At the GGA-PBEsol level, HfZr2TiN4 in P2/m shows a formation enthalpy of -1.9 eV atom⁻¹.
According to MACE-MPA-0 (machine-learned potential), Hf₂Si in I4/mcm has a formation enthalpy of -0.7 eV atom⁻¹. Experimentally, it has a formation enthalpy of -0.6505 eV/atom.
According to r²SCAN, BaSr2CdGe4Si in Cm (remark: doubtful: it includes the strain energy of another functional's geometry) has a formation enthalpy of -0.5 eV atom⁻¹.
At the LDA level, ordered Zr₀.₅Ti₀.₅Te₂ in P2/m (remark: doubtful: it includes the strain energy of another functional's geometry) shows a formation enthalpy of -0.8 eV atom⁻¹.